Calculated properties

PET-OMAD-S (machine-learned potential) gives In2B2PSbAs2 [C2, no. 5] a Voigt–Reuss–Hill shear modulus of 46.93 GPa, an E_VRH of 118.6 GPa, a Poisson's ratio (Hill) of 0.264, a theoretical Vickers hardness (H_v, empirical model) of 7.087 GPa, a longitudinal acoustic velocity (polycrystalline average) of 5.051 km s⁻¹ and a polycrystalline shear wave velocity of 2.862 km s⁻¹.